r²SCAN gives ScPd6Ag (P4/mmm) a mean atomic volume of 15.6 Å3/atom.
r²SCAN gives trimanganese diphosphide (C2/m) a number of 3d electrons per manganese atom in filled states of 5.7, an occupied Mn 3d band centre relative to EF of -2.92 eV, a number of 3p electrons per phosphorus atom in filled states of 4.0 and an occupied P 3p band centre relative to EF of -4.65 eV.
r²SCAN predicts that SrTa2O3(PO4)2 (R-3m) has an average Bader charge of Sr of 1.73 e, an average Bader charge of Ta of 3.12 e, an average Bader charge of P of 3.89 e and an average Bader charge of O of -1.43 e.
r²SCAN predicts that TaV2Sn (P4/mmm) has an interband ε2 at 0.5 eV of 24, an interband ε2 at 0.75 eV of 26, an interband ε2 at 1 eV of 31, an interband ε2 at 1.25 eV of 30, an interband ε2 at 1.5 eV of 29 and an interband ε2 at 2 eV of 28.
r²SCAN gives Ti2Ta2Mo (C2/m) a principal component of the electric field gradient at the titanium site of -1.05 ×10²¹ V/m², a quadrupole asymmetry parameter for titanium of 0.77, a Ti quadrupolar coupling magnitude of 6.26 MHz, a maximum titanium nuclear quadrupole resonance (NQR) frequency of 1.26 MHz, a principal component of the electric field gradient at the tantalum site of -2.62 ×10²¹ V/m² and a quadrupole asymmetry parameter for tantalum of 0.78.
r²SCAN predicts that Mg2ZnCrN4 (I-42m) has a band gap pressure coefficient of 7.4 meV/GPa, a computed volumetric deformation potential of the energy gap of -1.09 eV, a computed direct-gap volume deformation potential aV of -1.90 eV and an inverse volume compressibility of 147 GPa.
r2SCAN+rVV10 predicts that Na4U3S8 (R-3m) has an absolute value of the spin moment μS at the U site (SOC included) of 1.79 μ_B and a total spin mag. moment incl. SO coupling of 5.67 μB per formula unit.
r²SCAN predicts that europium-151 Mössbauer spectra of Eu3TaO6 (R-3) has a Eu isomer shift δ (vs. EuF3) of -7.4 mm/s.
r²SCAN predicts that ErPdSn (Pnma) has a number of 5d electrons per erbium atom in filled states of 2.0, an occupied Er 5d band centre relative to EF of -2.46 eV, a number of 4d electrons per palladium atom in filled states of 9.3, an occupied Pd 4d band centre relative to EF of -3.45 eV, a number of 5s electrons per tin atom in filled states of 1.3 and an occupied Sn 5s band centre relative to EF of -7.92 eV.
r²SCAN predicts that La2Pd2Ga (Immm) has a principal component of the electric field gradient at the lanthanum site of 7.45 ×10²¹ V/m², a quadrupole asymmetry parameter for lanthanum of 0.45, a La quadrupolar coupling magnitude of 37.1 MHz, a maximum lanthanum nuclear quadrupole resonance (NQR) frequency of 7.78 MHz, a principal component of the electric field gradient at the palladium site of 17.1 ×10²¹ V/m² and a quadrupole asymmetry parameter for palladium of 0.16.
r²SCAN gives Gd2Fe2I (P6_3/mmc) a density of states at the Fermi level with spin-orbit coupling of 0.63 per eV per atom.
r²SCAN gives MgPtAuIn (F-43m) a 11 component of the elastic stiffness tensor in Voigt notation of 134 GPa, a 12 component of the elastic stiffness tensor in Voigt notation of 122 GPa and a 44 component of the elastic stiffness tensor in Voigt notation of 59.1 GPa.